When gaseous MnO2F⁺ (quartet, rearranged, cation of: fluorodioxomanganese) is calculated with ωB97X-D3(BJ), the maximum Hirshfeld net spin (α − β) at any one oxygen centre is -0.90 and the Hirshfeld spin population on the F atom is 0.19.